DFT results

Q: What does optB88-vdW//rev-vdW-DF2 give for the reaction Ru(Me-amd)2(CO)2(g) + 2 H2O(g) → Ru(s) + 2 CH3NC(CH3)NCH2(g) + 2 CO2(g) + 3 H2(g) (Me-amd: N,N'-dimethylacetamidinate) (remark: this method missed its lab check, putting depositions too far uphill)?
A: The electronic energy of reaction is 3.12 eV, the free energy change of the reaction at 200 °C, 1 bar of each gas is 0.04 eV, the free energy change of the reaction at 300 °C, 1 bar of each gas is -0.46 eV and the free energy change of the reaction at 400 °C, 1 bar of each gas is -0.96 eV.